Formula, Symmetry, System, Theory, Remark, Formation enthalpy [eV]
YPdSn, P31m, "neutral point defect V(Sn), relative to the pure elements, supercell of 27 atoms", r²SCAN, -, 2.46
Ga2AlN3, P31m, "neutral Al interstitial, 36-atom cell, from the pure elements", PET-OMat-S (machine-learned potential), -, 6.93
Y₂ScAu₂, P4/mbm, "neutral point defect Oᵢ, relative to the pure elements, supercell of 30 atoms", r²SCAN, -, -6.32
Mo₂SSeTe₂, Pm, "neutral point defect S(Mo) (next to 1 S, 1 Se and 4 Te), relative to the pure elements, supercell of 36 atoms", DFT-LDA, doubtful: it includes the strain energy of another functional's geometry, 3.79
Cr3Ni5, Cmmm, "neutral Ni vacancy (site 1 of 3), 32-atom cell, Ni-rich", r²SCAN, doubtful, 3.00
Zr₃PtNiAuZn₃, P3, "neutral point defect Au(Zr), relative to the pure elements, supercell of 27 atoms", r²SCAN, -, 1.74
Sr₂CdTeO₆, C2/m, "neutral point defect V(O) (3-fold site), relative to the pure elements, supercell of 30 atoms", HSE, doubtful: it includes the strain energy of another functional's geometry, 3.29
Cr₃GaC₂, P6₃/mmc, "neutral point defect V(Cr) (6-fold site), relative to the pure elements, supercell of 48 atoms", BEEF-vdW, doubtful: it includes the strain energy of another functional's geometry, 2.59
PtPdTeSe3, Pc, "neutral Pd interstitial, 24-atom cell, from the pure elements", SevenNet-l3i5 (machine-learned potential), -, 0.14
CuI₂O₆, P2₁/m, "neutral point defect V(Cu), relative to the pure elements, supercell of 36 atoms", rVV10, -, 2.92
Zr4PdAg, P4/mmm, "neutral Pd vacancy, 24-atom cell, from the pure elements", MACE-MPA-0 (machine-learned potential), -, 2.15
rubidium hexafluorobismuthate, R3̄, "neutral point defect V(F), relative to the pure elements, supercell of 24 atoms", DFT-LDA, doubtful: it includes the strain energy of another functional's geometry, 2.10
La₂PdAgGe₂, P6̄m2, "neutral point defect Nᵢ, relative to the pure elements, supercell of 24 atoms", PET-MAD-S 1.6 (machine-learned potential), -, -0.64
Sr3Sn4Sb, I4/mcm, "neutral Sr vacancy (11-fold site), 32-atom cell, from the pure elements", optB88-vdW, doubtful: it includes the strain energy of another functional's geometry, 3.07
FePt₄PdP, P4/mmm, "neutral point defect V(Pd), relative to the pure elements, supercell of 28 atoms", GAM, not the ground state; doubtful: it includes the strain energy of another functional's geometry, 2.19
MgY₂Sn₉, P4/mmm, "neutral point defect Oᵢ, relative to the pure elements, supercell of 24 atoms", r²SCAN, -, -2.55
Li2NiCuO4, P2/m, "neutral Li interstitial, 32-atom cell, from the pure elements", DFT-LDA, doubtful: it includes the strain energy of another functional's geometry, -2.16
NiV2O6, C2/c, "neutral V vacancy, 36-atom cell, from the pure elements", HSE, -, 15.40
K₃H₂F, I4/mmm, "neutral point defect V(K) (next to 4 F and 2 H), relative to the pure elements, supercell of 30 atoms", GGA-PBEsol, -, 3.11
Hf₄NO, P1̄, "neutral point defect Bᵢ, relative to the pure elements, supercell of 36 atoms", MACE-MPA-0 (machine-learned potential), -, -0.66
MnCo2Si, P4/mmm, "neutral Si vacancy, 32-atom cell, from the pure elements", GGA-PBEsol, -, 3.29
BiInSb₆Te₁₂, P1, "neutral point defect V(Te) (site 1 of 12), relative to the pure elements, supercell of 40 atoms", PET-OMAD-S+D3(BJ) (machine-learned potential), -, 1.46
Ti2WCu, P4/mmm, "neutral W vacancy, 32-atom cell, from the pure elements", MACE-MPA-0 (machine-learned potential), -, 1.89
Sc₃Co₂Zn₃, P6̄2m, "neutral point defect V(Zn), relative to the pure elements, supercell of 24 atoms", GGA-PBEsol, -, 1.37